* isolated slab with 8 metal-atom layers built from bulk P21/c ZrO2 in the (-101) orientation, with 1 H2O taken up on each face per 35 Å² cell: r2SCAN+rVV10 (remark: not checked against measurements) relative change in interlayer spacing from the bulk value for cation layers 1 and 2 (layer 1 at the surface, mean of the two faces) -5.7 %, relative change in interlayer spacing from the bulk value for cation layers 2 and 3 (layer 1 at the surface, mean of the two faces) 3.8 %, relative change in interlayer spacing from the bulk value for cation layers 3 and 4 (layer 1 at the surface, mean of the two faces) 0.6 %, relative change in interlayer spacing from the bulk value for cation layers 4 and 5 (layer 1 at the surface, mean of the two faces) 0.1 %
* free-standing HfO2 slab (parent phase: polar orthorhombic Pca21, orientation: (100), cation layers: 4), polar axis c, in-plane lattice relaxed, with areas as cut, bare: r2SCAN+rVV10 (remark: this method missed its lab check; the film left that phase as it relaxed, and what it became depends on the search) relative change in interlayer spacing from the bulk value for cation layers 1 and 2 (layer 1 at the surface, mean of the two faces) -6.8 %, relative change in interlayer spacing from the bulk value for cation layers 2 and 3 (layer 1 at the surface, mean of the two faces) 5.2 %
* a free-standing (011) film of 8 cation layers cut from monoclinic (P21/c) Hf0.5Zr0.5O2, Hf and Zr in alternate planes, with 3 × (O replaced by 2 F) on each face per 38 Å² cell: r2SCAN+rVV10 (remark: not checked against measurements) deviation of the cation interplanar spacing d_1,2 from its bulk value (planes indexed from the higher-vacuum-level surface) 12.4 %, deviation of the cation interplanar spacing d_2,3 from its bulk value (planes indexed from the higher-vacuum-level surface) -3.5 %, deviation of the cation interplanar spacing d_3,4 from its bulk value (planes indexed from the higher-vacuum-level surface) 1.0 %, deviation of the cation interplanar spacing d_4,5 from its bulk value (planes indexed from the higher-vacuum-level surface) -0.8 %, deviation of the cation interplanar spacing d_5,6 from its bulk value (planes indexed from the higher-vacuum-level surface) 0.9 %, deviation of the cation interplanar spacing d_6,7 from its bulk value (planes indexed from the higher-vacuum-level surface) -3.4 %